First-principles data

| compound | system | method | remark | result |
|---|---|---|---|---|
| Si-rich hydrogenated amorphous silicon nitride (a-SiN:H, 13 at.% H, Si₅₂N₅₆H₁₆ supercell) | one NH3 molecule, at one cell's bottleneck, in a ring of 10 Si and 6 N atoms, centred 1.33 Å from the nearest atom of the undisturbed glass, closest contact H to H 1.65 Å | transition-state theory on r²SCAN+rVV10 | not checked against measurements; the glass is a bond-switching model; may hold only below about 10^5 Pa; for the intact gas, which may also react with the glass; a lower path may be missing; uncertain by an order of magnitude or more; a real film may be far more permeable | log10 of the permeability in mol/(m s Pa) (that cell's, dilute gas, 25 °C) -48.5 |
| borosilicate glass with a 4:15 molar ratio of boron to silicon (model composition Si₃₀B₈O₇₂) | one H2O molecule | transition-state theory on rev-vdW-DF2 on r²SCAN+rVV10 geometries | not checked against measurements; the glass is a bond-switching model; uncertain by an order of magnitude or more; a real film may be far more permeable; in some cells what the saddle joins is unconfirmed, or the barrier is only a lower bound for its path, or a lower path may be missing | log10 of the permeability in mol/(m s Pa) (dilute gas, 200 °C, median over 5 cells) -19.6; log10 of the permeability in mol/(m s Pa) (dilute gas, 400 °C, median over 5 cells) -18.5; log10 of the permeability in mol/(m s Pa) (dilute gas, 900 °C, median over 5 cells) -17.3 |